Simulation summary

[GGA-PBE] MoSeTe, sheet: electron affinity χ = 3.63 eV
[LDA] GeSb2Te4 (GST124), sheet (remark: doubtful): electron affinity χ = 5.05 eV